DFT results

Task: estimate the PBEsol result for a (010) slab of PdSeTe (P2₁/m, monoclinic) (slab thickness = 9.8 Å).
Answer: electronic DOS in a window of about ±0.2 eV centered on the Fermi energy 0.431 states/eV per atom

Q: What does optB86b-vdW give for a (010) slab of C₂TiV₂ (Immm, orthorhombic) (slab thickness = 8.0 Å)?
A: The electronic DOS in a window of about ±0.2 eV centered on the Fermi energy is 0.584 states/eV per atom.

Q: What does HISS+SOC give for a (010) slab of Al₆Cu₂RuW (Amm2, orthorhombic) (slab thickness = 6.4 Å) (remark: doubtful)?
A: The electronic DOS in a window of about ±0.2 eV centered on the Fermi energy is 0.366 states/eV per atom.

Task: estimate the HSE03 result for Ga₄LaSc₂ (Immm, orthorhombic).
Answer: electronic DOS in a window of about ±0.2 eV centered on the Fermi energy 0.467 states/eV per atom

Task: estimate the r2SCAN+D3(BJ) result for a (001) slab of S₂Se₂V₅ (C2/m, monoclinic) (slab thickness = 19.3 Å).
Answer: electronic DOS in a window of about ±0.2 eV centered on the Fermi energy 0.779 states/eV per atom

Q: What does r2SCAN+SOC give for a (112̄0) slab of BaIr (P6₃/mmc, hexagonal) (slab thickness = 10.9 Å)?
A: The electronic DOS in a window of about ±0.2 eV centered on the Fermi energy is 1.127 states/eV per atom.

Task: estimate the r²SCAN result for IrLaO₆Sb (P312, trigonal).
Answer: electronic DOS in a window of about ±0.2 eV centered on the Fermi energy 0.448 states/eV per atom, electron spin polarization in an energy window around EF -98.22 % and maximum atom-resolved spin moment 0.539 μB

Q: What does HSEsol give for Mg5AgIn4 (P4/mmm)?
A: The electronic DOS in a window of about ±0.2 eV centered on the Fermi energy is 0.321 states/eV per atom.

Task: estimate the HSE06 result for a slab model of the (010) surface of AgIn₅ (~13 Å thick, outermost In replaced by Ga) (remark: doubtful).
Answer: electronic DOS in a window of about ±0.2 eV centered on the Fermi energy 0.374 states/eV per atom

Task: estimate the r²SCAN result for Mo₂Nb (P3̄m1, trigonal).
Answer: electronic DOS in a window of about ±0.2 eV centered on the Fermi energy 0.544 states/eV per atom

Task: estimate the r²SCAN result for a slab model of the (110) surface of Ag₄NiSc₅ (thickness t ≈ 9 Å (ordered-cell indices), Cu substitution at the outermost Ag sites).
Answer: electronic DOS in a window of about ±0.2 eV centered on the Fermi energy 0.899 states/eV per atom

Task: estimate the PBEsol result for a (101) slab of Co₃FeGa₂ (P4/mmm, tetragonal) (slab thickness = 5.4 Å).
Answer: electronic DOS in a window of about ±0.2 eV centered on the Fermi energy 0.795 states/eV per atom, electron spin polarization in an energy window around EF -33.63 % and maximum atom-resolved spin moment 2.632 μB

Task: estimate the BEEF-vdW result for a (100) slab of CoSiY (P4/nmm, tetragonal) (slab thickness = 3.9 Å).
Answer: electronic DOS in a window of about ±0.2 eV centered on the Fermi energy 0.778 states/eV per atom

Task: estimate the HSE06 result for Sr3Mg2Au3Sn (Amm2) (remark: doubtful).
Answer: electronic DOS in a window of about ±0.2 eV centered on the Fermi energy 0.491 states/eV per atom

Task: estimate the HSE06 result for MgNa₆Sn₂ (C2/m, monoclinic).
Answer: electronic DOS in a window of about ±0.2 eV centered on the Fermi energy 0.041 states/eV per atom

Task: estimate the PBEsol result for a (112̄0) slab of Cu₂NiRu (R3m, rhombohedral) (slab thickness = 7.7 Å).
Answer: electronic DOS in a window of about ±0.2 eV centered on the Fermi energy 1.171 states/eV per atom